Computed values

## In0.5625Ga0.4375P/AlAs on AlAs(001)
HSE06 with spin–orbit coupling results
band offset CBM(AlAs) − CBM(In0.5625Ga0.4375P): 0.046 eV
band offset VBM(In0.5625Ga0.4375P) − VBM(AlAs): 0.119 eV
calculated energy gap of In0.5625Ga0.4375P: 1.828 eV
calculated energy gap of AlAs: 1.992 eV

## Ga0.1875Al0.8125As–Ge0.90625Si0.09375 heterointerface (substrate: Ge(110))
HSE06 with spin–orbit coupling results
remark: this method failed a lab check: barrier for electrons
band offset CBM(Si0.09375Ge0.90625) − CBM(Al0.8125Ga0.1875As): -0.124 eV

## Hg0.625Zn0.0625Cd0.3125S/ZnSe0.5625Te0.4375 on InP(001)
HSE06 with spin–orbit coupling results
band offset CBM(ZnSe0.5625Te0.4375) − CBM(Hg0.625Zn0.0625Cd0.3125S): 1.510 eV
band offset VBM(Hg0.625Zn0.0625Cd0.3125S) − VBM(ZnSe0.5625Te0.4375): -0.577 eV
calculated energy gap of Hg0.625Zn0.0625Cd0.3125S: 0.953 eV
calculated energy gap of ZnSe0.5625Te0.4375: 1.885 eV

## Ga0.8125In0.1875P–Ga0.5Al0.5P heterointerface (substrate: Ga0.5Al0.5P(001))
HSE06 with spin–orbit coupling results
band offset CBM(Al0.5Ga0.5P) − CBM(In0.1875Ga0.8125P): -0.248 eV
band offset VBM(In0.1875Ga0.8125P) − VBM(Al0.5Ga0.5P): 0.380 eV
calculated energy gap of Ga0.8125In0.1875P: 2.101 eV
calculated energy gap of Ga0.5Al0.5P: 2.233 eV

## In0.875Al0.125As0.5P0.5–Ga0.25In0.75As heterointerface (substrate: Ga0.25In0.75As(001))
HSE06 with spin–orbit coupling results
band offset CBM(In0.75Ga0.25As) − CBM(In0.875Al0.125As0.5P0.5): -0.370 eV
band offset VBM(In0.875Al0.125As0.5P0.5) − VBM(In0.75Ga0.25As): -0.228 eV
calculated energy gap of In0.875Al0.125As0.5P0.5: 1.022 eV
calculated energy gap of Ga0.25In0.75As: 0.423 eV

## Al0.9375Ga0.0625As0.875Sb0.125–Al0.1875Ga0.8125As0.75Sb0.25 heterointerface (substrate: GaAs(001))
HSE06 with spin–orbit coupling results
band offset CBM(Al0.1875Ga0.8125As0.75Sb0.25) − CBM(Al0.9375Ga0.0625As0.875Sb0.125): 0.129 eV
band offset VBM(Al0.9375Ga0.0625As0.875Sb0.125) − VBM(Al0.1875Ga0.8125As0.75Sb0.25): -0.563 eV
calculated energy gap of Al0.9375Ga0.0625As0.875Sb0.125: 1.624 eV
calculated energy gap of Al0.1875Ga0.8125As0.75Sb0.25: 1.190 eV

## Si0.875Ge0.125/Si0.625Ge0.375 on Si(001)
HSE06 with spin–orbit coupling results
band offset CBM(Si0.625Ge0.375) − CBM(Si0.875Ge0.125): 0.093 eV
band offset VBM(Si0.875Ge0.125) − VBM(Si0.625Ge0.375): -0.259 eV
calculated energy gap of Si0.875Ge0.125: 1.022 eV
calculated energy gap of Si0.625Ge0.375: 0.856 eV

## In0.375Ga0.625As0.8125P0.1875–InP heterointerface (substrate: InP(001))
HSE06 with spin–orbit coupling results
band offset CBM(InP) − CBM(In0.375Ga0.625As0.8125P0.1875): 0.209 eV
band offset VBM(In0.375Ga0.625As0.8125P0.1875) − VBM(InP): 0.444 eV
calculated energy gap of In0.375Ga0.625As0.8125P0.1875: 0.731 eV
calculated energy gap of InP: 1.384 eV